Calculated properties

Task: estimate the r2SCAN with spin-orbit coupling result for AsBiF4Pb2 in P3m1.
Answer: Eg (r2SCAN+SOC) 0.78 eV

Task: estimate the r2SCAN with spin-orbit coupling result for Al3InSb4 in P3m1.
Answer: Eg (r2SCAN+SOC) 0.76 eV

Task: estimate the r2SCAN with spin-orbit coupling result for LuBiB15C11N15H26Te3 in P1.
Answer: Eg (r2SCAN+SOC) 0.24 eV

Task: estimate the r2SCAN with spin-orbit coupling result for S19Se4Sn9W4 in P3.
Answer: Eg (r2SCAN+SOC) 0.22 eV

Q: What does r2SCAN with spin-orbit coupling give for Sr3GeO in Pnma?
A: The Eg (r2SCAN+SOC) is 0.57 eV.